Q: What does r²SCAN give for monoclinic MgAlF5 [C2/c]?
A: The shear modulus μ is 45.7 GPa, the tensile modulus is 118 GPa, the Poisson ratio (ν) is 0.29, the density is 3.17 g cm⁻³, the bulk modulus B is 93.6 GPa and the universal anisotropy is 3.2.